First-principles data

As at the P position in ordered AlP0.2Sb0.8 (Cm) (1 in 5) was studied in r2SCAN meta-GGA, where its lattice parameter a equals 7.388 Å, its lattice parameter b equals 21.39 Å, its unit cell dimension c equals 4.270 Å, its mean distance between the dopant and its 4 nearest neighbours equals 2.510 Å and its per-atom volume change ΔV/V0 equals 0.440 %.